DFT results

HSE06@PBE predicts that an As₂MgSi(010) slab in No. 33 (film thickness 4.2 Å) has a conduction band minimum below the vacuum level of 3.9 eV.

SevenNet-0 (machine-learned potential) gives BeCaPb₂Ti in No. 129 a Voigt–Reuss–Hill shear modulus of 12.61 GPa, an E_VRH of 35.24 GPa, an elastic stiffness constant C11 of 63.76 GPa, an elastic stiffness constant C12 of 54.40 GPa, an elastic stiffness constant C13 of 47.86 GPa and an elastic stiffness constant C33 of 94.30 GPa.

rSCAN gives an ultrathin sheet of ordered Zr₀.₅Ti₀.₅PtSe₂Te₂ (remark: doubtful) an IP of 5.0 eV.

PBE+D3(BJ) gives W2HfSnS8 in Pmm2 a volume per atom of 20 Å^3/atom.